a Ga dangling bond with two As and one O back-bond near the Al₂O₃/Ga-terminated GaAs(001) interface (0.8 Å into the GaAs from interface 1, the upper cation-terminated (001) face of GaAs against Al2O3, total charge 0, reaction: Ga• + H2O → Ga-OH + H) was studied in LC-ωPBE (remark: one path at one site in one model; the released atom ends up bonded, not free; an end point may not be fully relaxed; not checked against measurements), where its energy of the initial state relative to the neutral dangling bond alone and H2O in the gas equals -0.48 eV.
A Si dangling bond (backed by two Si and one Ge, a centre of the Pb family) near the interface of SiO₂ on biaxially strained Si₀.₇₅Ge₀.₂₅(001) (in-plane lattice constant of Si) (0.9 Å into the Si0.75Ge0.25 from interface 1, total charge 0, reaction: Si• + H2O → Si-OH + H) was studied in HISS (remark: one path at one site in one model; the released atom ends up bonded, not free; not checked against measurements), where its energy of the initial state relative to the neutral dangling bond alone and H2O in the gas equals -0.16 eV and its energy of the transition state relative to the neutral dangling bond alone and H2O in the gas equals 0.96 eV.
Within RPBE, a Si dangling bond back-bonded to three O atoms near the interface of SiO₂ on the polar (0001) and (000-1) faces of 4H-SiC (4.6 Å into the amorphous SiO2 from interface 1, the Si face, (0001), of 4H-SiC against SiO2, total charge 0, reaction: Si• + H2O → Si-OH + H) (remark: one path at one site in one model; not checked against measurements) is found to have an energy of the initial state relative to the neutral dangling bond alone and H2O in the gas of 0.23 eV and an energy of the final state relative to the neutral dangling bond alone and H2O in the gas of 0.02 eV.
Within RPBE, an O_3≡Si• defect near the SiO₂/Si(001) interface (model 3) (3.6 Å into the amorphous SiO2 from interface 2, total charge 0, reaction: Si• + H2O → Si-OH + H) (remark: one path at one site in one model; the released atom ends up bonded, not free; not checked against measurements) is found to have an energy of the initial state relative to the neutral dangling bond alone and H2O in the gas of 0.14 eV and an energy of the transition state relative to the neutral dangling bond alone and H2O in the gas of 0.97 eV.